Computed values

rev-vdW-DF2//r2SCAN+rVV10 gives Si(NCO)4 adsorbed on amorphous Si3N4 with 4.3 NH2 and 4.3 NH per nm² (1.16 nm² cell) (remark: not checked against measurements; one patch of a glass that a learned potential made; the slab has a lower form) a molecular ΔE<sub>ads</sub> (negative for binding) of -0.81 eV.